a free-standing (101) film of 8 cation layers cut from polar orthorhombic (Pca21) ZrO2, polar axis c, 1×2 cell, with 1 × (F⁻ added on the positive face and O replaced by F on the negative face) per 74 Å² cell by one-shot HSE06 on r2SCAN+rVV10 orbitals and geometries (remark: not checked against measurements) → energy of the parent bulk crystal relative to the bulk monoclinic (P21/c) phase 62.4 meV per cation, ΔIP vs. bare film (bulk VBM reference, mean of both surfaces) 0.66 eV
free-standing (110) slab of cubic (Fm-3m) HfO₂ with 5 cation layers, bare, held to its symmetry by HSE06 on r2SCAN+rVV10 geometries (remark: not checked against measurements) → energy of the parent bulk crystal relative to the bulk monoclinic (P21/c) phase 237.2 meV per cation
freestanding Hf₀.₅Zr₀.₅O₂ membrane with (001) faces and 6 cation layers, derived from the polar oIII polymorph (Pca2_1), polar axis c, Hf and Zr in alternate planes, with 1 × (3 O replaced by 2 N) on each face per 26 Å² cell, faces named by its polarization as cut by r2SCAN on r2SCAN+rVV10 geometries (remark: not checked against measurements) → energy of the parent bulk crystal relative to the bulk monoclinic (P21/c) phase 55.3 meV per cation